Simulation summary

| Formula | Case | Theory | Minimum Zn-Si distance [Å] | Minimum Zn-Ti distance [Å] | net Bader charge of the Zn solute atom [e] | Normal expansion relative to the clean grain boundary [Å] |
|---|---|---|---|---|---|---|
| Zn substituting for Ti at the (131) twin boundary in C54 TiSi2 | 1.37 solute atoms per nm², with a the shortest axis and c the longest | r2SCAN meta-GGA | 2.49 | 2.89 | 0.20 | 0.05 |